Simulation summary

When a C atom (in C6H18N3Zr; bonded to 3 H and C; one of 2 alike) of the adsorbed product of the step N-Zr(NEtMe)3* + NH3 → N-Zr(NH2)(NEtMe)2* + HNEtMe (earlier: Zr(NEtMe)4 binds at N-H and loses NEtMe as HNEtMe) on β-Si₃N₄ (0001) with surface densities of 6.0 nm⁻² for NH₂ and 6.0 nm⁻² for NH (adsorbed at an areal density of 0.67/nm²) is calculated with PBEsol ΔSCF on r²SCAN+rVV10 geometries (remark: its lab check passed, but had no case like this; the product may have lower forms), the core-level C 1s binding energy (from the vacuum level of the adsorbate-free surface, calibrated to one measured line) is 288.68 eV.

We ran HSE06 ΔSCF on r²SCAN+rVV10 geometries on a C atom (in C10H24N3W; bonded to N and 3 C; C-N 1.50 Å, C-C 1.53 to 1.54 Å) of the adsorbed product of the step O-H* + W(NtBu)2(NMe2)2 → O-W(NtBu)2(NMe2)* + HNMe2 on hydroxylated monoclinic HfO2(-111), with 2.3 terminal OH and 2.3 bridging OH per nm² (coverage 0.76 per nm²) (remark: its lab check passed, but had no case like this; the product may have lower forms) and found that its core-level C 1s binding energy (from the vacuum level of the adsorbate-free surface, calibrated to one measured line) is 290.67 eV.

We ran RPBE ΔSCF on r²SCAN+rVV10 geometries on a C atom (in C2H6Al; bonded to 3 H and Al) of the adsorbed product of the step AlMe3 → AlMe2* + Me* on bare Cu(110) (coverage 0.93 per nm²) (remark: its lab check passed, but had no case like this; the product may have lower forms) and found that its core-level C 1s binding energy (from the Fermi level, calibrated to one measured line) is 283.43 eV.

When a C atom (in C2H6Al; bonded to 3 H and Al; one of 2 alike) of reacted AlMe3 (split into C2H6AlBr (with Br from the slab, with no bond to the surface) and CH3 (on Si)) on dimerized Si(100) (2×1) with a monolayer of Br, one on each dimer atom (adsorbed at an areal density of 0.85/nm²) is calculated with PBEsol ΔSCF on r²SCAN+rVV10 geometries (remark: its lab check passed, but had no case like this; other products may be lower), the core-level C 1s binding energy (from the vacuum level of the adsorbate-free surface, calibrated to one measured line) is 288.71 eV.

We ran r²SCAN ΔSCF on r²SCAN+rVV10 geometries on a C atom (bonded to 3 H and Al; C-Al 1.98 Å; one of 2 alike) of intact adsorbed Al2Me6 on hydroxylated (0001) surface of α-Al₂O₃ with a bridging OH density of 15.3 nm⁻² (adsorbed at an areal density of 0.73/nm²) (remark: its lab check passed, but had no case like this; partly dissociated, with a bond stretched by over 18%) and found that its core-level C 1s binding energy (from the vacuum level of the adsorbate-free surface, calibrated to one measured line) is 287.66 eV.

We ran PBEsol ΔSCF on r²SCAN+rVV10 geometries on a C atom (in C7H17HfN2O2; bonded to 3 H and C; one of 2 alike) of the adsorbed product of the step O-Hf(NEtMe)3* + HCOOH → O-Hf(NEtMe)2(O2CH)* + HNEtMe (earlier: Hf(NEtMe)4 binds at O-H and loses NEtMe as HNEtMe) on α-cristobalite SiO₂ (101) with silanol number α_OH = 4.9 nm⁻² (single silanols) (adsorbed at an areal density of 0.61/nm²) (remark: its lab check passed, but had no case like this; the product may have lower forms) and found that its core-level C 1s binding energy (from the vacuum level of the adsorbate-free surface, calibrated to one measured line) is 289.83 eV.

We ran HSE06 ΔSCF on r²SCAN+rVV10 geometries on a C atom (bonded to H, O and 2 C) of intact adsorbed AlMe2(OiPr) on 4H-SiC(0001) with each outermost Si capped by one OH (adsorbed at an areal density of 1.02/nm²) (remark: its lab check passed, but had no case like this; an idealized termination) and found that its core-level C 1s binding energy (from the vacuum level of the adsorbate-free surface, calibrated to one measured line) is 291.25 eV and its core-level C 1s binding-energy shift (relative to the substrate's own line) is 3.40 eV.

When a C atom (bonded to O and Co, and to Si of the surface) of intact adsorbed dicobalt hexacarbonyl tert-butylacetylene on bare (010) surface of NiSi (space group Pnma, b < a and b < c) (adsorbed at an areal density of 0.44/nm²) is calculated with PBEsol ΔSCF on r²SCAN+rVV10 geometries (remark: its lab check passed, but had no case like this; the thin slab distorts; the surface is metastable, as it has a lower form; partly dissociated, with a bond stretched by over 18%; a bond of the surface opens), the core-level C 1s binding energy (from the Fermi level, calibrated to one measured line) is 285.39 eV.

When a C atom (in C6H16N2Ti; bonded to 3 H and N; 2.3 Å above the adsorbate-free surface's top heavy atom) of the adsorbed product of the step O-H* + O-Ti(NEtMe)3* → (O)2Ti(NEtMe)2* + HNEtMe (earlier: Ti(NEtMe)4 binds at O-H and loses NEtMe as HNEtMe) on hydroxylated anatase TiO₂(001) surface (4.7 terminal OH/nm²) (adsorbed at an areal density of 0.78/nm²) is calculated with HSE06 ΔSCF on r²SCAN+rVV10 geometries (remark: its lab check passed, but had no case like this; the real surface's full reconstruction is left out; the product may have lower forms), the core-level C 1s binding energy (from the vacuum level of the adsorbate-free surface, calibrated to one measured line) is 291.07 eV.

When a C atom (in C8H22N2Si; bonded to 3 H and C; C-C 1.52 Å; one of 5 alike) of reacted SiH2(NHtBu)2 (turned into C8H23N2Si (with H from the slab, on Ru)) on (0001) surface of ruthenium with every fcc hollow occupied by one hydrogen atom (adsorbed at an areal density of 0.63/nm²) is calculated with PBEsol ΔSCF on r²SCAN+rVV10 geometries (remark: its lab check passed, but had no case like this; other products may be lower; the hole is probably overscreened in this small cell), the core-level C 1s binding energy (from the Fermi level, calibrated to one measured line) is 285.27 eV.

When a C atom (in C2H3O2; bonded to 3 H and C) of reacted acetic acid (split into C2H3O2 (on Al) and H (on O)) on AlN(0001), with OH on three in four of the top Al atoms and H2O on the rest (coverage 1.00 per nm²) is calculated with HSE06 ΔSCF on r²SCAN+rVV10 geometries (remark: its lab check passed, but had no case like this; the slab has an unscreened polarization field; the surface is metastable, as it has a lower form; the slab's own field lowers the top's lines by roughly 0.55 eV against the substrate's; other products may be lower), the core-level C 1s binding energy (from the vacuum level of the adsorbate-free surface, calibrated to one measured line) is 290.12 eV.

We ran r²SCAN ΔSCF on r²SCAN+rVV10 geometries on a C atom (in C2H5; bonded to 3 H and C; one of 2 alike) of reacted GaEt3 (split into C2H5Ga (on Pd) and 2 × C2H5 (on Pd)) on pristine palladium (111) substrate (adsorbed at an areal density of 0.95/nm²) (remark: its lab check passed, but had no case like this; other products may be lower) and found that its core-level C 1s binding energy (from the Fermi level, calibrated to one measured line) is 283.97 eV.

When a C atom (in C4H10AlO; bonded to H, O and 2 C) of the adsorbed product of the step Ge-H* + AlMe2(OiPr) → Ge-AlMe(OiPr)* + CH4 on dimerized Ge(100) (2×1) with a monolayer of H, one on each dimer atom (adsorbed at an areal density of 0.78/nm²) is calculated with r²SCAN ΔSCF on r²SCAN+rVV10 geometries (remark: its lab check passed, but had no case like this; the product may have lower forms), the core-level C 1s binding energy (from the vacuum level of the adsorbate-free surface, calibrated to one measured line) is 290.86 eV.

We ran RPBE ΔSCF on r²SCAN+rVV10 geometries on a C atom (bonded to H and 2 C, and to 2 Mo of the surface; one of 3 alike) of intact adsorbed MgCp2 on pristine molybdenum (110) substrate (adsorbed at an areal density of 0.89/nm²) (remark: its lab check passed, but had no case like this; partly dissociated, with a bond stretched by over 18%) and found that its core-level C 1s binding energy (from the Fermi level, calibrated to one measured line) is 284.16 eV.

When a C atom (bonded to H, N and 2 C; one of 2 alike) of intact adsorbed SiH3(NiPr2) on clean, distorted cubic TaN(100) surface (adsorbed at an areal density of 0.65/nm²) is calculated with RPBE ΔSCF on r²SCAN+rVV10 geometries (remark: its lab check passed, but had no case like this; the thin slab distorts; the surface is metastable, as it has a lower form; the slab is probably too thin, so it may be 0.4 eV off; at best metastable, as a reacted form is lower; the hole is probably overscreened in this small cell), the core-level C 1s binding energy (from the Fermi level, calibrated to one measured line) is 286.58 eV.

We ran PBEsol ΔSCF on r²SCAN+rVV10 geometries on a C atom (bonded to 3 C and Pt) of intact adsorbed Pt(MeCp)Me3 on pristine cobalt (0001) substrate (adsorbed at an areal density of 1.19/nm²) (remark: its lab check passed, but had no case like this; at best metastable, as a reacted form is lower) and found that its core-level C 1s binding energy (from the Fermi level, calibrated to one measured line) is 285.17 eV.